Calculated properties

Compound	Space group	Method	Real permittivity ε′ at 633 nm	ε″(633 nm)
V2WIr5	Pbam	r²SCAN	-4.0	37
Mg2Zn3Ga2	C2/m	r²SCAN	-13	27
Ho3Ag3Ga8	Immm, no. 71	r²SCAN	2.1	34
Ca2MgIn2	C2/m, no. 12	r²SCAN	-9.7	15